First-principles data

hybrid DFT (HSE06) predicts that Al-site Zr (Zr_{Al}) in α-alumina (neutral, 1 unpaired electron) has a distance between Zr and its nearest O neighbour of 1.98 angstrom, a spring constant for stretching between zirconium and the closest oxygen atom of 16.2 eV/Å², a 2nd shortest Zr-O interatomic distance around Zr of 2.06 angstrom, a radial Zr–O force constant k_r (2nd closest neighbouring O atom) of 14.3 eV/Å², a Zr–O distance (3rd nearest O atom) of 2.08 angstrom and a spring constant for stretching between zirconium and the 3rd closest oxygen atom of 13.0 eV/Å².

r2SCAN with a full core hole gives an O atom (neighbours Ga at 1.82 Å (which has 3 O), Ga at 1.84 Å (4 O); 2.78 Å from the defect) at an O vacancy (charge 0; the missing O was bonded to 1 In and 2 Ga; nearest metals Ga at 1.6 Å, Ga at 1.7 Å, In at 2.0 Å, Ga at 3.0 Å and Ga at 3.3 Å) in amorphous multicomponent oxide with In, Ga and Zn cations in a mole ratio of 1:4:1 (remark: such values missed their lab check; a learned potential made the glass) an O K-edge XANES onset shift (same atom, with defect minus without) of -0.77 eV and an O K-edge absorption centroid shift relative to the same atom without the defect of 0.14 eV.

DFT (r2SCAN) predicts that Pd2Si in P-62m (Fe2P-type structure, in shear on (01-10) along [0001], other stresses relaxed) (remark: not checked against measurements; approximate; only a few wavevectors were tested) has a true stress at the onset of the first instability (elastic) of 7.87 GPa and a critical engineering shear strain γ_c for the first lattice instability of 8.1 %.

r2SCAN+rVV10 gives a gain peak (mostly the O-H stretch of hydrogen-bonded OH bonded to three Mg; the higher in wavenumber of 2 such) in the infrared difference spectrum (after less before, reacting groups only, field normal to the surface, 20 cm-1 line width) of the step O-H* + Hf(NMe2)4 → O-Hf(NMe2)3* + HNMe2 on hydroxylated MgO(111), with 13.1 bridging OH per nm² (0.9 nm² cell) (remark: not checked against measurements; the product may have lower forms) an integrated absorption intensity A gained per cell, as for one IR line of equal height of 94 km/mol.

HSE06 on r2SCAN+rVV10 geometries gives polar orthorhombic (Pca21) ZrO2 with Sc on 6.25% of the cation sites and W on 3.12% of the cation sites (stress-free, one quasi-random Zr29Sc2WO64 cell, lowest unconstrained path found for polarization reversal in 32 formula units) (remark: not checked against measurements) an energy barrier to polarisation reversal, ΔE_b of 26.7 meV per formula unit.

LAK on r2SCAN geometries predicts that a Ga atom (bonded to 4 O; 3.88 Å from the defect) at interstitial H (charge -1; as a hydroxyl; nearest metals Zn at 2.4 Å, In at 2.6 Å, In at 2.7 Å, In at 3.0 Å and In at 3.3 Å) in amorphous multicomponent oxide with In, Ga and Zn cations in a mole ratio of 4:1:1 (remark: such values missed their lab check; a learned potential made the glass; metals trap two of the electrons, and in HSE06 such forms are almost never as stable as charge +1; includes a lasting rearrangement of the glass) has a ⁷¹Ga quadrupole coupling C_Q (eQV_zz/h) of 36.0 MHz.

HSE06 ΔSCF predicts that a Ga atom (bonded to 3 N at 1.95 to 2.07 Å and 1 Si at 2.40 Å; 1.8 Å from the defect's centre; 0.6 Å into the Al0.25Ga0.75N from the interface at the metal face (0001) of Al0.25Ga0.75N) at an N vacancy (charge -1; 1.2 Å into the amorphous Si3N4 from the interface at the metal face (0001) of Al0.25Ga0.75N) in a stack of Si₃N₄ on polar-face Al₀.₂₅Ga₀.₇₅N (remark: atoms' shifts narrowly missed their lab check; one small model of the interface) has a Ga 2p BE shift vs. the same atom without the defect of -0.48 eV.

DFT (r2SCAN) gives vacancy-mediated migration of Na in dimolybdenum carbide in #60 (on Mo's site, paired with a vacancy of Mo, axes a < c < b) (remark: not checked against measurements; activation energies built on it missed their lab check) a diffusion barrier along [201̄] of 3.44 eV, an upper bound on the migration barrier for three-dimensional diffusion of 3.46 eV and a peak energy of the highest impurity–vacancy exchange step, measured from the most strongly bound impurity–vacancy pair of 3.34 eV.